DFT results

We ran RPBE//r2SCAN+rVV10 on the etch step (*Si)GeHF2 + HF(g) + H2O(g) → *SiH + GeHF3(g) + H2O(g) (HF breaking the last Ge-Si back bond, with H2O as the proton's relay) on (111)-oriented silicon in which every top surface atom carries one H atom (1.15 nm² surface cell) (remark: not checked against measurements) and found that its co-adsorption energy of both molecules before reaction (negative if bound) is -0.28 eV, its reaction energy (from the separated reactants to the separated products) is -0.28 eV, its reaction energy (from the separated reactants to the adsorbed products, before desorption) is -0.13 eV and its desorption energy of both gaseous products is -0.15 eV.
We ran HSE06-D3(BJ)//r2SCAN+rVV10 on the etch step (*O)2SiF2 + HF(g) + H2O(g) → (*O)SiF3 + *OH + H2O(g) (HF breaking the Si-O back bond, with H2O as the proton's relay) on amorphous SiO2 with 4.1 F per nm² (at the Si that starts bonded to F at 1.56, F at 1.58, O at 1.60 and O at 1.61 Å, whose 1.61 Å bond breaks, 1.45 nm² cell) (remark: not checked against measurements; one patch of a glass that a learned potential made; one site of one small amorphous model; the surface is metastable, as it has a lower form) and found that its co-adsorption energy of both molecules before reaction (negative if bound) is -0.93 eV, its reaction energy (from the separated reactants to the separated products) is -0.30 eV, its reaction energy (from the separated reactants to the adsorbed products, before desorption) is -0.88 eV and its desorption energy of the gaseous product is 0.58 eV.
We ran RPBE//r2SCAN+rVV10 on the etch step (*N)2(*NH)Si(OCH3) + HF(g) + H2O(g) → (*N)2SiF(OCH3)···*NH2 + H2O(g) (HF adding across the Si-N back bond (to *NH), with H2O as the proton's relay) on β-Si3N4(0001) with 6.0 NH2 and 6.0 NH per nm² (1.50 nm² cell) (remark: not checked against measurements) and found that its co-adsorption energy of both molecules before reaction (negative if bound) is -0.63 eV, its reaction energy (from the separated reactants to the separated products) is 0.78 eV, its reaction energy (from the separated reactants to the adsorbed products, before desorption) is 0.64 eV and its desorption energy of the gaseous product is 0.14 eV.
We ran HSE06-D3(BJ)//r2SCAN+rVV10 with a ωB97M-V cluster correction on the etch step (*Ge)(*GeH)(*Si)Si(OH) + HF(g) + H2O(g) → (*GeH)(*Si)SiF(OH) + *GeH + H2O(g) (HF breaking the Si-Ge back bond, with H2O as the proton's relay) on (OH + H)/Si0.5Ge0.5(100) (one Si–OH and one Ge–H per dimer, alternate sides of the row) (silicon atom with starting bonds of 1.66 Å to oxygen, 2.36 Å to silicon and 2.39 and 2.47 Å to germanium, losing the 2.39 Å bond, 1.22 nm² simulation cell) (remark: not checked against measurements; one random arrangement of the alloy) and found that its co-adsorption energy of both molecules before reaction (negative if bound) is -1.12 eV, its reaction energy (from the separated reactants to the separated products) is -0.75 eV, its reaction energy (from the separated reactants to the adsorbed products, before desorption) is -1.18 eV and its desorption energy of the gaseous product is 0.43 eV.
When the etch step (*Ge)(*GeH)2GeH + H2O(g) + H2O(g) → (*Ge)(*GeH)2Ge(OH) + H2(g) + H2O(g) (H2O replacing H, with a second H2O as the proton's relay) on (110)-oriented germanium in which every top surface atom carries one H atom (1.36 nm² surface cell) is calculated with HSE06-D3(BJ)//r2SCAN+rVV10 with a ωB97M-V cluster correction (remark: not checked against measurements), the co-adsorption energy of both molecules before reaction (negative if bound) is -0.45 eV, the reaction energy (from the separated reactants to the separated products) is 0.04 eV, the reaction energy (from the separated reactants to the adsorbed products, before desorption) is -0.36 eV and the desorption energy of both gaseous products is 0.41 eV.